DFT results

- baddeleyite-type HfO2, In–Nb defect pair (InHf–NbHf), charge -1, spin 1/2, about C1 symmetry, nucleus: Hf with 7 O at 2.05 to 2.25 Å, 3.4 Å from the atom with the most spin: HSE06 (remark: hardly checked against measurements for such a metal; the isotropic part lacks core polarization) ¹⁷⁷Hf isotropic hyperfine parameter a_iso 5.49 MHz, axial part (A∥ − A_iso)/2 of the ¹⁷⁷Hf hyperfine tensor 0.52 MHz